First-principles data

At the r2SCAN+rVV10 level, a surface Mo atom (bonded to O and 10 Mo, and to F of the adsorbate; 1.2 Å below the adsorbate-free surface's top heavy atom; one of 2 alike) beside reacted HF (split into F (on Mo) and H (on Mo)) on Mo(110), with half a layer of O in threefold hollows (2×1) (coverage 0.89 per nm²) (remark: other products may be lower) shows a length of the Mo–O bond of 2.01 Å, a smallest bond length d(Mo–Mo) of 2.59 Å, a maximum Mo–Mo bond length of 3.20 Å and a distance from surface Mo to the bonded F atom of the adsorbate of 2.20 Å.
According to r2SCAN+rVV10, a Mo atom (bonded to O and 4 Cl, and to Al and Ru of the surface) of intact adsorbed MoOCl4 on clean RuAl(110) (adsorbate coverage of 1.00 per nm²) (remark: at best metastable, as a reacted form is lower) has a length of the Mo–O bond of 1.90 Å, a length of the shortest molybdenum–chlorine bond of 2.30 Å, a length of the longest molybdenum–chlorine bond of 2.65 Å, a Mo(adsorbate)-Al(surface) bond distance of 2.63 Å, a Mo(adsorbate)-Ru(surface) bond distance of 2.78 Å and a height relative to the topmost heavy atom of the surface before adsorption of 2.1 Å.